Computed values

Crystal	Space group	Method	Nearest neighbours (V–O) [Å]	Nearest neighbours (V–F) [Å]	Nearest neighbours (Sr–F) [Å]
SrVOF5	Pbcm	r2SCAN	1.57	1.84	2.42